Within PBEsol on HSE06 geometries, an O vacancy (charge 0; 5.4 Å into the amorphous SiO2 from the interface; nearest its centre are Si at 1.4 Å, Si at 1.4 Å and O at 2.1 Å) in a stack of SiO<sub>2</sub>/4H-SiC(1-100) stack (remark: atoms' shifts narrowly missed their lab check; one small model of the interface) is found to have a defect-induced O 1s core-level binding-energy shift without final-state effects, for an individual atom 3.5 Å from the defect centre of 0.10 eV, a defect-induced O 1s core-level binding-energy shift without final-state effects, for an individual atom 3.6 Å from the defect centre of -0.08 eV, a defect-induced Si 2p core-level binding-energy shift without final-state effects, for an individual atom 3.7 Å from the defect centre of -0.09 eV and a defect-induced Si 2p core-level binding-energy shift without final-state effects, for an individual atom 3.8 Å from the defect centre of 0.08 eV.
C on O's site with added H (charge +7; 2.8 Å into the amorphous InGaZnO4 from the interface; nearest its centre are O at 1.7 Å, O at 1.7 Å and H at 1.8 Å) in a stack of a-Al<sub>2</sub>O<sub>3</sub>-coated a-InGaZnO<sub>4</sub> was studied in PBEsol on HSE06 geometries (remark: atoms' shifts narrowly missed their lab check; one small model of the interface; includes a wider rearrangement of the stack; an unsure alignment; atoms move off their sites), where its defect-induced ΔE<sub>B</sub>(O 1s) (initial state, one atom 3.4 Å from the defect center, higher of 2 distinct values there) equals 1.84 eV, its defect-induced Zn 2p core-level binding-energy shift without final-state effects, for an individual atom 3.5 Å from the defect centre equals 0.55 eV, its defect-induced O 1s core-level binding-energy shift without final-state effects, for an individual atom 4.0 Å from the defect centre equals 1.02 eV, its defect-induced In 3d core-level binding-energy shift without final-state effects, for an individual atom 4.1 Å from the defect centre equals 0.76 eV and its defect-induced O 1s core-level binding-energy shift without final-state effects, for an individual atom 4.3 Å from the defect centre equals 0.54 eV.